Calculated properties

[DD-RSH-CAM] ζ-Nb2O5, zinc substituting for niobium (Zn_Nb): minimum Zn–O interatomic distance in charge state +3 = 1.87 Å, Δr(Zn) from the lattice site, q = +3 = 1.29 Å, minimum Zn–O interatomic distance in charge state +2 = 1.89 Å, Δr(Zn) from the lattice site, q = +2 = 0.84 Å, minimum Zn–O interatomic distance in charge state +1 = 2.00 Å, Δr(Zn) from the lattice site, q = +1 = 0.40 Å